We ran r²SCAN+rVV10 on Bi4As3Te [Pm, No. 6] (remark: metallic, and in good metals electrons carry most of the heat) and found that its Pugh's ratio B/G is 2.89, its longitudinal sound velocity vL is 2.74 km s⁻¹, its transverse sound velocity is 1.34 km s⁻¹, its Debye velocity is 1.50 km s⁻¹, its Debye temperature θD is 145 K and its minimum lattice thermal conductivity is 0.32 W/mK.
When Sr2TiO3F2 [P4/nmm, No. 129] is calculated with r2SCAN, the VB1–VB2 splitting is 0.00 eV.